r2SCAN predicts that H interstitial in low-density amorphous InGaZnO₄ (5.24 g/cm³) (sample #5 (168 atoms), Fermi level at the CBM, relative to ½H₂) (remark: a learned potential made the glass; not checked against measurements; includes a lasting rearrangement of the glass) has a formation energy at the most stable site (charge -1, as a hydroxyl beside two trapped electrons) of 0.18 eV.

HSE06 (relaxed in HSE06) gives interstitial H in amorphous In-Ti oxide (In:Ti = 5:1) (155-atom sample no. 4, Fermi level at the conduction band minimum, against ½H2) (remark: a learned potential made the glass; not checked against measurements; includes a lasting rearrangement of the glass) a formation energy at the most stable site (charge -1, as a hydroxyl beside two trapped electrons) of 0.21 eV.

r2SCAN gives H interstitial defect in amorphous SnO₂ (sample #3 (156 atoms), Fermi level at the CBM, relative to ½H₂) (remark: a learned potential made the glass; not checked against measurements) a formation energy at the most stable site (charge +1) of -1.91 eV and a formation energy at the most stable site (charge -1, counting only the hydride at -1) of 0.86 eV.

HISS predicts that amorphous indium gallium zinc oxide (In:Ga:Zn = 2:3:1 in atomic ratio) with interstitial hydrogen (sample #3 (174 atoms), Fermi level at the CBM, relative to ½H₂) (remark: a learned potential made the glass; not checked against measurements; includes a lasting rearrangement of the glass) has a formation energy at the most stable site (charge -1, as a hydroxyl beside two trapped electrons) of -0.39 eV.

r2SCAN predicts that amorphous indium tungsten oxide (In:W = 14:1 in atomic ratio) with interstitial hydrogen (sample #4 (156 atoms), Fermi level at the CBM, relative to ½H₂) (remark: a learned potential made the glass; not checked against measurements) has a formation energy at the most stable site (charge +1) of -1.62 eV and a formation energy at the most stable site (charge -1, counting only the hydride at -1) of 0.95 eV.

HISS predicts that amorphous tin zinc oxide (Sn:Zn = 1:1 in atomic ratio) with interstitial hydrogen (sample #3 (155 atoms), Fermi level at the CBM, relative to ½H₂) (remark: a learned potential made the glass; not checked against measurements) has a formation energy at the most stable site (charge +1) of -0.84 eV and a formation energy at the most stable site (charge -1, counting only the hydride at -1) of 0.75 eV.

DD-PBE0 gives amorphous gallium zinc oxide (Ga:Zn = 1:2 in atomic ratio) with interstitial hydrogen (sample #4 (156 atoms), Fermi level at the CBM, relative to ½H₂) (remark: a learned potential made the glass; not checked against measurements; includes a lasting rearrangement of the glass) a formation energy at the most stable site (charge -1, as a hydroxyl beside two trapped electrons) of -0.25 eV.

HSE06 (relaxed in HSE06) predicts that amorphous indium hafnium zinc oxide (In:Hf:Zn = 3:1:2 in atomic ratio) with interstitial hydrogen (sample #4 (145 atoms), Fermi level at the CBM, relative to ½H₂) (remark: a learned potential made the glass; not checked against measurements) has a formation energy at the most stable site (charge +1) of -0.74 eV and a formation energy at the most stable site (charge -1, counting only the hydride at -1) of 0.21 eV.

DD-PBE0 gives amorphous gallium zinc oxide (Ga:Zn = 1:1 in atomic ratio) with interstitial hydrogen (sample #7 (162 atoms), Fermi level at the CBM, relative to ½H₂) (remark: a learned potential made the glass; not checked against measurements; includes a lasting rearrangement of the glass) a formation energy at the most stable site (charge -1, as a hydroxyl beside two trapped electrons) of -0.14 eV.

r2SCAN gives amorphous indium silicon zinc oxide (In:Si:Zn = 3:1:2 in atomic ratio) with interstitial hydrogen (sample #5 (145 atoms), Fermi level at the CBM, relative to ½H₂) (remark: a learned potential made the glass; not checked against measurements; includes a lasting rearrangement of the glass) a formation energy at the most stable site (charge -1, as a hydroxyl beside two trapped electrons) of -0.02 eV.

DD-PBE0 predicts that oxygen vacancy in amorphous In₂O₃ (sample #4 (180 atoms), Fermi level at the CBM, relative to ½O₂) (remark: a learned potential made the glass; not checked against measurements) has a formation energy at the most stable site (charge +2) of 1.45 eV.

HISS predicts that O vacancy in amorphous In–Ga–Zn–O with a cation ratio In:Ga:Zn of 4:1:1 (sample #6 (174 atoms), Fermi level at the CBM, relative to ½O₂) (remark: a learned potential made the glass; not checked against measurements) has a formation energy at the most stable site (charge +2) of 2.00 eV.